Simulation summary

At the r2SCAN+rVV10 level, WO₂F₂·H₂O (space group Pmn2₁, orthorhombic) shows a magnetic moment of 0.00 μB/atom.
At the r2SCAN level, Ag1 Fe1 Se2 (space group Pmc2₁, orthorhombic) shows a magnetic moment of 0.00 μB/atom.
At the r2SCAN+rVV10 level, Ba1 Br2 F2 Pb1 (space group P4mm, tetragonal) shows a magnetic moment of 0.00 μB/atom.
At the r2SCAN level, TaNiP2 (space group P63/mmc) shows a magnetic moment of 0.00 μB/atom.
According to r2SCAN, Sc2OsZn (space group Fm-3m) has a magnetic moment of 0.00 μB/atom.
According to r2SCAN, Bi2 F7 Rb1 (space group Cmmm, orthorhombic) has a magnetic moment of 0.00 μB/atom.
At the r2SCAN level, Pt1 Th1 (space group Cmcm, orthorhombic) shows a magnetic moment of 0.00 μB/atom.
At the r2SCAN level, Be2 F3 O3 V1 (space group I2₁2₁2₁, orthorhombic) shows a magnetic moment of 0.00 μB/atom.